Calculated properties

Pd2Si (P-62m) by vdW-DF-cx -> compressional wave velocity v<sub>p</sub> 5.34 km/s, v<sub>T</sub> 2.41 km/s, Debye temp. 326 K; vs experiment: Debye temperature 337 K (calorimetric, low-temperature specific heat)
tetragonal CuAs<sub>2</sub>O<sub>4</sub> (P4<sub>2</sub>/mbc) by vdW-DF3-opt2 -> C33 141 GPa, C44 7.6 GPa, C66 24.2 GPa